| crystal | space group | case | functional | remark | result |
|---|---|---|---|---|---|
| the aqueous cleavage of the Si-O bond of Si(CH3)3-OH (a cluster model of a low-k organosilicate) by HF2⁻ | - | 3 further explicit waters, etchant at 1 mol/L, direct path with no adduct | r²SCAN-D4/SMD//B3LYP-D4 | this method missed its lab check; the change with temperature is unreliable | per-bond log10 TST rate (rate in s⁻¹) for 1 M etchant at T = 80 °C -0.1 |
| aqueous conversion of [Ge(HPO4)(OH)4]²⁻ (trigonal bipyramidal, singlet, ligand bound by 1 phosphoryl O, protonated at phosphoryl O) to [Ge(PO4)(OH)3]²⁻ (trigonal bipyramidal, singlet, ligand bound by 2 phosphoryl O) | - | balanced by liquid water; ligand, in any protonation state: phosphate | LC-ωPBE-D3(BJ)/SMD//B3LYP-D4 with no outer waters | not checked against measurements | standard Gibbs free energy change at 25 °C 2.3 kJ mol⁻¹ |
| interstitial H in amorphous Ga-Zn oxide (Ga:Zn = 1:5) | - | - | HSE06 (relaxed in HSE06) | a learned potential made the glass; the activation energy is too high, to judge by measurements | sample-to-sample standard deviation of the long-range migration barrier out of the deepest site, charge state +1 0.18 eV |
| amorphous In-Ga-Zn-O (In:Ga:Zn = 1:3:6) | - | O atom (bonded to 1 In and 3 Zn; 3.90 Å from the defect) at interstitial H (charge -1; as a hydroxyl; nearest metals Ga at 2.4 Å, Zn at 2.6 Å, In at 2.7 Å, In at 2.7 Å and Zn at 3.0 Å) | LAK on r²SCAN geometries | such values missed their lab check; a learned potential made the glass; metals trap two of the electrons, and in HSE06 such forms are almost never as stable as charge +1 | ¹⁷O NMR quadrupolar coupling parameter C_Q 1.32 MHz |
| the fcc Ir(111) / about 10 Å of melt-quenched TaN / fcc Ir(111) junction | - | the lowest in energy of 3 small samples, listed from the bottom up, close-packed rows parallel, the two leads aligned | DFT-r2SCAN | a learned potential made the glass; the film is partly ordered | Bader charge per area on the lower Ir (positive = electron loss) -6.6 e/nm²; Q_Bader/A of the TaN 13.5 e/nm²; net Bader charge per unit area of the upper Ir -6.9 e/nm² |
| the reaction CH3C* → CH3* + C* on Cu(111) | - | - | optB88-vdW//rev-vdW-DF2 | not checked against measurements | ΔE of reaction with adsorbates at infinite separation 1.92 eV |
| Ir(111), with a quarter layer of O in fcc hollows (2×2) | - | Si atom (bonded to 3 Cl and Si; one of 2 alike) of intact adsorbed Si2Cl6, coverage 0.98 per nm² | RPBE ΔSCF on r²SCAN+rVV10 geometries | not checked against measurements; at best metastable, as a reacted form is lower | chemical shift of the silicon 2p3/2 binding energy relative to Si with 3 Cl and one Si as neighbours in Si2Cl6 vapour after adding the work function of the surface without adsorbate -1.05 eV |
| aluminium nitride | P63mc, hexagonal | N recoil, wurtzite structure, bonded to 4 Al, 192-atom cell at 0 K, kicked about 3° off [000-1], 3° from pointing at a bonded neighbour, on a line that passes 0.1 Å from the Al atom 1.9 Å ahead, one trajectory after a recoil of 117 eV | r²SCAN molecular dynamics | - | number of surviving Al vacancies 1; number of surviving N vacancies 0.00; number of displaced atoms remaining (interstitial, off-site or antisite) 2; number of atoms that replaced another atom of the same element 1; distance between the initial and final positions of the primary knock-on atom (PKA) 0.5 Å |
| isolated neutral Mn–Ni diatomic system | - | lowest electronic state found | scalar-relativistic r²SCAN | - | ε_HOMO(R = 0.25 Å) -6.31 eV; ε_HOMO(R = 0.3 Å) -5.46 eV; ε_HOMO(R = 0.35 Å) -4.45 eV; ε_HOMO(R = 0.4 Å) -5.13 eV; ε_HOMO(R = 0.45 Å) -4.73 eV; ε_HOMO(R = 0.5 Å) -4.60 eV |
| pristine Mo(110) | - | tricarbonyl(trimethylenemethane)ruthenium adsorbed on a full inhibitor layer of 3-hexyne (bound by hexyne → C6H9* + ½ H2; 3.3 per nm²), less one molecule per cell,, 1.54 nm² cell | transition-state theory on r²SCAN+rVV10 | not checked against measurements; with estimated vibrations | Arrhenius Ea for molecular desorption at 250 °C 1.99 eV; log10 of the pre-exponential factor for molecular desorption in s⁻¹ at 250 °C 20.0; log10[k_des,mol (s⁻¹)] at 150 °C -3.7; log10[k_des,mol (s⁻¹)] at 250 °C 0.9; log10[k_des,mol (s⁻¹)] at 350 °C 3.9 |
| layered hexagonal (held flat) Al0.67Sc0.33N with In on 4.17% of the cation sites | - | stress-free, one quasi-random Al30Sc16In2N48 cell | r²SCAN+rVV10 | - | unit-cell volume per cation site 22.20 Å^3; c/a 1.253 |
| clean Si(001)-2×1 | - | band of the rock of SiH2 bonded to two Ge (one mode per cell) at the reacting site after the step SiH2(g) → SiH2* (at neighbouring atoms of two dimers in one row (bare Ge and bare Ge)), 2.4 nm² cell | DFT-PBEsol | not checked against measurements; the product may have lower forms | surface-normal component of the infrared intensity per cell 0.5 km/mol |
| aluminum(III) oxide | - | O recoil, corundum structure, bonded to 4 Al, 190-atom cell at 0 K, kicked about 3° off the line of one of its bonds, towards that neighbour, 3° from pointing at a bonded neighbour, 120° from the c axis, on a line that passes 0.1 Å from the Al atom 1.9 Å ahead | r²SCAN molecular dynamics | this method missed its lab check in oxides | Ed (any lasting lattice damage) 41.0 eV; Ed (Frenkel defect, not necessarily of the primary knock-on atom) 41.0 eV |
| gaseous MnS2 | - | name: manganese disulfide | ωB97M-V without VV10//ωB97X-D3(BJ) | spin-contaminated | dipole moment μ 0.01 D |
| gas-phase ion-pair formation e⁻ + PdMe → Pd⁺ + CH3⁻ + e⁻ | - | - | CCSD(T)//ωB97X-D3(BJ) | not checked against measurements | thermodynamic threshold (T = 0 K) 10.08 eV |
| crystalline AlF3 | R-3c | etch reaction AlF3(s) + 3 CH3SH(g) → Al(SCH3)3(g) + 3 HF(g) | rev-vdW-DF2//r²SCAN+rVV10 | only r2SCAN+rVV10 has a lab check's verdict | energy change of the overall reaction per etched atom 5.04 eV |
| polar orthorhombic (Pca21) Hf0.5Zr0.5O2 with Mg on 3.12% of the cation sites and compensating vacancies on 1.56% of the O sites | - | clamped to the polar phase's (111) plane at -2% biaxial strain, in its own lowest orientation, one quasi-random Zr16Hf15MgO63 cell | DFT-r2SCAN | not checked against measurements | relative energy (polar Pca2_1 film = 0) 0.0 meV per formula unit |
| H interstitial in amorphous In-Ga-Zn-O (In:Ga:Zn = 5:1:3) | - | - | DFT-r2SCAN | a learned potential made the glass; not checked against measurements; the RPA puts such levels lower in energy | SD over samples of ε(+1/-1) (most stable site for each charge, hydride only at q = -1) 0.17 eV |
| amorphous In-Zn oxide (In:Zn = 1:5) | - | O atom (bonded to 1 In and 3 Zn; 3.18 Å from the defect) at interstitial H (charge -1; as a hydroxyl; nearest metals Zn at 2.3 Å, Zn at 2.3 Å, In at 2.5 Å, Zn at 2.6 Å and Zn at 2.6 Å) | LAK on r²SCAN geometries | such values missed their lab check; a learned potential made the glass; it may ionize in a larger cell; metals trap two of the electrons, and in HSE06 such forms are almost never as stable as charge +1; includes a lasting rearrangement of the glass | ¹⁷O NMR quadrupolar coupling parameter C_Q 2.39 MHz |
| SiGe (F-43m) with Ga on 1.56% of the Si sites (3.7×10²⁰ cm⁻³) | - | ordered alloy, periodic array of neutral dopants, at the undoped r2SCAN lattice, no spin-orbit coupling | DFT-r2SCAN | the same calculation in HSE06 missed its lab check | optical m* for p-type carriers 0.303 m₀; ħω_p 1.29 eV |
| CH3N(CH3)CH2C(CH3)O* on Al-terminated θ-CuAl2(001) | - | - | detailed balance with unit sticking on optB88-vdW//rev-vdW-DF2 | the same calculation in rev-vdW-DF2 missed its lab check on binding energies | log10 k_des(200 °C) in s⁻¹ -11.5; log10 k_des(300 °C) in s⁻¹ -6.0; log10 k_des(400 °C) in s⁻¹ -2.1 |
| gas-phase ion-pair formation e⁻ + Al(MeCp)Me → AlMe⁺ + MeCp⁻ + e⁻ | - | - | ωB97M-V//ωB97X-D3(BJ) | not checked against measurements | thermodynamic threshold (T = 0 K) 7.98 eV |
| c-diindium trioxide | - | lithium incorporated on the indium sublattice, C2-symmetric In site, charge -2, no free-carrier scattering, 1e20 defects/cm³ | r²SCAN + T-matrix and Boltzmann transport | this method missed its lab check on dopants that give free carriers; the change in the bonds probably reaches beyond the atoms calculated; rough, as an atom is too loosely held to be harmonic | mode-averaged phonon scattering rate at 0.5 THz due solely to defect-induced mass disorder 0.013 ns⁻¹; mode-averaged phonon scattering rate at 1 THz due solely to defect-induced mass disorder 0.20 ns⁻¹; mode-averaged phonon scattering rate at 1.5 THz due solely to defect-induced mass disorder 0.91 ns⁻¹; mode-averaged phonon scattering rate at 2 THz due solely to defect-induced mass disorder 2.6 ns⁻¹; mode-averaged phonon scattering rate at 3 THz due solely to defect-induced mass disorder 11 ns⁻¹; mode-averaged phonon scattering rate at 4 THz due solely to defect-induced mass disorder 36 ns⁻¹ |
| 0.25 ML O(hcp)/Ru(0001)-(2×2) | - | C atom (in C2H6N; bonded to 3 H and N; C-N 1.47 Å) of the adsorbed product of the step Ti(NMe2)4 → Ti(NMe2)3* + NMe2*, coverage 0.99 per nm² | r²SCAN ΔSCF on r²SCAN+rVV10 geometries | not checked against measurements; the product may have lower forms | C 1s core-electron binding energy shift (ΔCEBE) referenced to C attached to 3 H and one N in gaseous Ti(N(CH3)2)4 after addition of the work function of the surface without adsorbates -0.38 eV; initial-state part of the C 1s shift (relative to C bonded to 3 H and N in gaseous Ti(NMe2)4, after adding the adsorbate-free surface's work function) 1.95 eV; final-state (screening) part of the C 1s shift (relative to C bonded to 3 H and N in gaseous Ti(NMe2)4, after adding the adsorbate-free surface's work function) -2.33 eV |